{"formula": "gaseous MoHCl", "case": "name: chlorohydridomolybdenum", "xc": "binary-encounter-Bethe (BEB) theory on Hartree-Fock orbitals with an ωB97M-V threshold", "remark": "not checked against measurements; Hartree-Fock's electronic state may differ from DFT's", "total ionization cross section at an incident electron energy of 10 eV [Å²]": 0.136, "total ionization cross section at an incident electron energy of 12 eV [Å²]": 0.528, "total ionization cross section at an incident electron energy of 15 eV [Å²]": 2.04, "total ionization cross section at an incident electron energy of 20 eV [Å²]": 4.36, "total ionization cross section at an incident electron energy of 30 eV [Å²]": 7.00, "total ionization cross section at an incident electron energy of 50 eV [Å²]": 8.80}
{"formula": "gaseous SnH(NH2)", "case": "name: amidohydridotin", "xc": "binary-encounter-Bethe (BEB) theory on Hartree-Fock orbitals with an ωB97M-V threshold", "remark": "not checked against measurements", "total ionization cross section at an incident electron energy of 10 eV [Å²]": 0.364, "total ionization cross section at an incident electron energy of 12 eV [Å²]": 1.09, "total ionization cross section at an incident electron energy of 15 eV [Å²]": 2.33, "total ionization cross section at an incident electron energy of 20 eV [Å²]": 4.06, "total ionization cross section at an incident electron energy of 30 eV [Å²]": 6.14, "total ionization cross section at an incident electron energy of 50 eV [Å²]": 7.40}
{"formula": "gaseous GaMe2(OPh)", "case": "name: dimethyl(phenoxo)gallium", "xc": "binary-encounter-Bethe (BEB) theory on Hartree-Fock orbitals with an ωB97M-V threshold", "remark": "not checked against measurements", "total ionization cross section at an incident electron energy of 10 eV [Å²]": 0.617, "total ionization cross section at an incident electron energy of 12 eV [Å²]": 1.51, "total ionization cross section at an incident electron energy of 15 eV [Å²]": 3.37, "total ionization cross section at an incident electron energy of 20 eV [Å²]": 8.01, "total ionization cross section at an incident electron energy of 30 eV [Å²]": 14.9, "total ionization cross section at an incident electron energy of 50 eV [Å²]": 21.0}
{"formula": "gaseous RhH", "case": "name: rhodium monohydride", "xc": "binary-encounter-Bethe (BEB) theory on Hartree-Fock orbitals with an ωB97M-V threshold", "remark": "not checked against measurements; Hartree-Fock's electronic state may differ from DFT's", "total ionization cross section at an incident electron energy of 10 eV [Å²]": 0.239, "total ionization cross section at an incident electron energy of 12 eV [Å²]": 0.698, "total ionization cross section at an incident electron energy of 15 eV [Å²]": 1.81, "total ionization cross section at an incident electron energy of 20 eV [Å²]": 3.33, "total ionization cross section at an incident electron energy of 30 eV [Å²]": 5.08, "total ionization cross section at an incident electron energy of 50 eV [Å²]": 6.27}
{"formula": "gaseous PdH", "case": "name: palladium monohydride", "xc": "binary-encounter-Bethe (BEB) theory on Hartree-Fock orbitals with an ωB97M-V threshold", "remark": "not checked against measurements; Hartree-Fock's electronic state may differ from DFT's", "total ionization cross section at an incident electron energy of 10 eV [Å²]": 0.166, "total ionization cross section at an incident electron energy of 12 eV [Å²]": 0.468, "total ionization cross section at an incident electron energy of 15 eV [Å²]": 1.46, "total ionization cross section at an incident electron energy of 20 eV [Å²]": 2.92, "total ionization cross section at an incident electron energy of 30 eV [Å²]": 4.67, "total ionization cross section at an incident electron energy of 50 eV [Å²]": 5.96}
{"formula": "gaseous GaMe2(CH2Ph)", "case": "name: (benzyl)dimethylgallium", "xc": "binary-encounter-Bethe (BEB) theory on Hartree-Fock orbitals with an ωB97M-V threshold", "remark": "not checked against measurements", "total ionization cross section at an incident electron energy of 10 eV [Å²]": 0.610, "total ionization cross section at an incident electron energy of 12 eV [Å²]": 1.70, "total ionization cross section at an incident electron energy of 15 eV [Å²]": 3.81, "total ionization cross section at an incident electron energy of 20 eV [Å²]": 9.00, "total ionization cross section at an incident electron energy of 30 eV [Å²]": 16.5, "total ionization cross section at an incident electron energy of 50 eV [Å²]": 22.7}
{"formula": "gaseous nBu", "case": "name: butyl radical", "xc": "binary-encounter-Bethe (BEB) theory on Hartree-Fock orbitals with an ωB97M-V threshold", "remark": "not checked against measurements", "total ionization cross section at an incident electron energy of 10 eV [Å²]": 0.197, "total ionization cross section at an incident electron energy of 12 eV [Å²]": 0.404, "total ionization cross section at an incident electron energy of 15 eV [Å²]": 1.19, "total ionization cross section at an incident electron energy of 20 eV [Å²]": 3.52, "total ionization cross section at an incident electron energy of 30 eV [Å²]": 7.13, "total ionization cross section at an incident electron energy of 50 eV [Å²]": 10.2}
{"formula": "gaseous RuO", "case": "name: ruthenium monoxide", "xc": "binary-encounter-Bethe (BEB) theory on Hartree-Fock orbitals with an ωB97M-V threshold", "remark": "not checked against measurements; Hartree-Fock's electronic state may differ from DFT's", "total ionization cross section at an incident electron energy of 10 eV [Å²]": 0.138, "total ionization cross section at an incident electron energy of 12 eV [Å²]": 0.544, "total ionization cross section at an incident electron energy of 15 eV [Å²]": 1.46, "total ionization cross section at an incident electron energy of 20 eV [Å²]": 2.95, "total ionization cross section at an incident electron energy of 30 eV [Å²]": 4.88, "total ionization cross section at an incident electron energy of 50 eV [Å²]": 6.44}
{"formula": "gaseous AlMe2(NH2)", "case": "name: amidodimethylaluminium", "xc": "binary-encounter-Bethe (BEB) theory on Hartree-Fock orbitals with an ωB97M-V threshold", "remark": "not checked against measurements", "total ionization cross section at an incident electron energy of 10 eV [Å²]": 0.0935, "total ionization cross section at an incident electron energy of 12 eV [Å²]": 0.685, "total ionization cross section at an incident electron energy of 15 eV [Å²]": 1.88, "total ionization cross section at an incident electron energy of 20 eV [Å²]": 4.71, "total ionization cross section at an incident electron energy of 30 eV [Å²]": 8.50, "total ionization cross section at an incident electron energy of 50 eV [Å²]": 11.4}
{"formula": "gaseous SiMe3(SMe)", "case": "name: (methanethiolato)trimethylsilane", "xc": "binary-encounter-Bethe (BEB) theory on Hartree-Fock orbitals with an ωB97M-V threshold", "remark": "not checked against measurements", "total ionization cross section at an incident electron energy of 10 eV [Å²]": 0.326, "total ionization cross section at an incident electron energy of 12 eV [Å²]": 0.956, "total ionization cross section at an incident electron energy of 15 eV [Å²]": 2.67, "total ionization cross section at an incident electron energy of 20 eV [Å²]": 7.03, "total ionization cross section at an incident electron energy of 30 eV [Å²]": 13.1, "total ionization cross section at an incident electron energy of 50 eV [Å²]": 17.8}
{"formula": "gaseous SnMe(OMe)", "case": "name: methoxo(methyl)tin", "xc": "binary-encounter-Bethe (BEB) theory on Hartree-Fock orbitals with an ωB97M-V threshold", "remark": "not checked against measurements", "total ionization cross section at an incident electron energy of 10 eV [Å²]": 0.437, "total ionization cross section at an incident electron energy of 12 eV [Å²]": 1.03, "total ionization cross section at an incident electron energy of 15 eV [Å²]": 2.23, "total ionization cross section at an incident electron energy of 20 eV [Å²]": 4.80, "total ionization cross section at an incident electron energy of 30 eV [Å²]": 8.33, "total ionization cross section at an incident electron energy of 50 eV [Å²]": 11.0}
{"formula": "gaseous RuH2(CO)3", "case": "name: tricarbonyldihydridoruthenium", "xc": "binary-encounter-Bethe (BEB) theory on Hartree-Fock orbitals with an ωB97M-V threshold", "remark": "not checked against measurements; Hartree-Fock's electronic state may differ from DFT's", "total ionization cross section at an incident electron energy of 10 eV [Å²]": 0.116, "total ionization cross section at an incident electron energy of 12 eV [Å²]": 0.541, "total ionization cross section at an incident electron energy of 15 eV [Å²]": 1.72, "total ionization cross section at an incident electron energy of 20 eV [Å²]": 3.87, "total ionization cross section at an incident electron energy of 30 eV [Å²]": 8.10, "total ionization cross section at an incident electron energy of 50 eV [Å²]": 12.0}